Calculated properties

At the HSE06 hybrid DFT level, Rb2CuTaS4 (Fddd) shows a computed band gap of 3.41 eV.
At the DFT (PBEsol) level, a neutral Ni antisite on the Fe site (NiFe) in FeNi7 (P4/mmm) (Ni-rich case, periodic cell with 32 atoms) shows a formation energy of 0.00 eV.